According to PBEsol on r2SCAN geometries, shear displacement of 1/3[1-100] across the (0001) slip plane in hexagonal GaN (No. 186) (glide set, p = 10×10²⁰ cm⁻³) (remark: not checked against measurements) has an unstable stacking fault energy γ_usf with relaxation only normal to the slip plane of 1686 mJ/m² and a generalised stacking fault energy at complete slip, with relaxation restricted to the normal direction of 43.0 mJ/m².

At the DFT (r2SCAN) level, shear displacement of 1/3[-12-10] across the (10-10) slip plane in hexagonal ZnO (No. 186) (interplanar spacing 1.87 Å at the slip plane, free-electron concentration 2×10²⁰ cm⁻³) (remark: not checked against measurements) shows an unstable stacking fault energy γ_usf with relaxation only normal to the slip plane of 1143 mJ/m², a normalized displacement at the GSFE curve maximum, with atoms relaxed only normal to the fault plane of 0.5 and a τ_max (relaxed only along the normal) of 11.97 GPa.

At the PBEsol on r2SCAN geometries level, slip by 1/2[1-10] on (111) in CdTe (F-43m) (in the shuffle set, with 10×10²⁰ free electrons per cm³) (remark: not checked against measurements) shows an unstable stacking fault energy γ_usf with in-plane relaxation also allowed of 202 mJ/m².

According to RPBE on r2SCAN geometries, shear displacement of 1/3[11-20] across the (0001) slip plane in hexagonal TaSi₂ (No. 180) (interlayer distance across the slip plane: 2.19 Å) (remark: not checked against measurements) has an unstable stacking fault energy γ_usf with relaxation only normal to the slip plane of 1964 mJ/m².